CoLa2Sr2Te2O12 (R-3, rhombohedral) was studied in LDA+U, where its mean electron effective mass equals 0.59 m_e.